DFT results

## Al$_{2}$Ga$_{3}$InP$_{6}$ (space group C2, no. 5), (100) slab, 11.7 Å thick layer
N12-SX results
VBM depth below vacuum: 5.87 eV

## Ge2SbSe3 (space group P-1), neutral Sb interstitial, 36-atom cell, from the pure elements
DFT (LDA) results
remark: doubtful: it includes the strain energy of another functional's geometry
defect formation energy: 0.54 eV

## AlZn$_{2}$AgSe$_{4}$ (space group I-42m, no. 121), Sb substituting for Se (Sb$_{Se}$), 1 out of 16
DFT-PBEsol results
remark: doubtful
total spin magnetic moment of the cell: 0.332 μ_B
largest on-site spin moment: 0.068 μ_B

## Fe3Ge (space group Pm-3m), Ag substituting for Fe, 1 in 24
DFT-PBEsol results
substitution energy E$_{sub}$: 1.52 eV

## SrI2-type europium(II) iodide, (010) slab, 14.8 Å thick layer
DFT (r2SCAN) results
VBM depth below vacuum: 4.58 eV

## Ta2Pd3 (space group I4/mmm), (110) surface, 4.0 Å film
HSEsol results
work function φ: 4.30 eV

## CdMgCs$_{2}$SbAs (space group I2$_{1}$2$_{1}$2$_{1}$, no. 24)
DFT (LDA) results
atomic volume: 31.3 Å³/atom

## InCa$_{5}$ (space group P4/mmm, no. 123), Ag substituting for In (Ag$_{In}$), 1 out of 4
mBEEF results
density of states N(E) averaged over approximately E$_{F}$ ± 0.4 eV: 0.837 states/eV per atom

## rutile NiF2 (space group P42/mnm), Sb substituting for Ni, 1 in 8
DFT-PBEsol results
substitution energy E$_{sub}$: 0.33 eV

## Ge2PtSe2Te2 (space group C2/m), sheet, 1 layer
r2SCAN+D3(BJ) results
electron affinity (EA): 4.68 eV

## AgLuCs$_{2}$Cl$_{6}$ (space group Fm-3m, no. 225), neutral Cs monovacancy (V$_{Cs}$), supercell size: 40 atoms, reference: pure elements
DFT (r2SCAN) results
defect formation energy: 5.38 eV

## Cd$_{4}$MgSe$_{5}$ (space group Cm, no. 8), (010) slab, 4.3 Å thick layer
hybrid DFT (HSE06) results
mean distance to the closest neighbouring atom: 2.548 Å
z$_{max}$ − z$_{min}$ of the slab's atomic positions: 2.631 Å
closest atom–atom distance: 2.499 Å